First-principles data

Ba2MgRuO6 (Fm-3m, No. 225), Mn_{Ru}, substitution level 1/4 by HISS (remark: not the ground state) => net magnetic moment of the simulation cell (spin only) 7 Bohr magnetons, maximum local spin moment 2.855 Bohr magnetons
ZnSnF6 (R-3, No. 148), (10-10) surface plane, t_film = 7.6 Å by HSE06 (remark: doubtful: it includes the strain energy of another functional's geometry) => specific surface energy 0.69 J/m²
Cs2KMoF6 (Fm-3m, No. 225), V_{Cs}^{0}, supercell of 30 atoms by HSE06 => computed largest energy gap near the Fermi level 3.950 eV, computed E_gap (HOMO-LUMO) 0.000 eV, net magnetic moment of the simulation cell (spin only) 8 Bohr magnetons, maximum local spin moment 1.988 Bohr magnetons
EuI2 (Pnma), (001) surface, 8.2 Å film by HSE06 => net spin moment 2.33 μ_B/atom
Y2PdSe (R-3m, No. 166), (11-20) surface plane, t_film = 5.9 Å by PBEsol => work function 3.22 eV
B2 VRu (Pm-3m), Mo substituting for Ru, 1 in 16 by HSE06 => electronic DOS in a window of about ±0.4 eV centered on the Fermi energy 0.730 states/eV per atom
RaBiO2I (Cmcm), Te substituting for I, 1 in 8 by r2SCAN => net magnetic moment of the simulation cell (spin only) 1 Bohr magnetons
MgLa2Sn8 (Cmmm, No. 65), Ga_{Sn} (site 2 of 3), substitution level 1/24 by LDA => electronic DOS in a window of about ±0.4 eV centered on the Fermi energy 0.500 states/eV per atom
MgCoF4 (Cmmm, No. 65), O_{F} (next to 1 Co and 2 Mg), 12.5% O doping, +1% biaxial strain in the (001) plane ({001} in the parent tetragonal cell) by HSE06 (remark: doubtful) => computed largest energy gap near the Fermi level 2.795 eV
Ba2Rh3IrSn4 (P-4m2, No. 115) by r2SCAN => electronic DOS in a window of about ±0.4 eV centered on the Fermi energy 0.589 states/eV per atom
BaIn3Bi, (100) film, about 7 Å thick, with Ga for the outermost In by SOGGA => electronic DOS in a window of about ±0.2 eV centered on the Fermi energy 0.504 states/eV per atom
Sc2Zr2O7 (C2/m, No. 12), (010) surface plane, t_film = 13.3 Å by HLE17 => computed energy gap 4.00 eV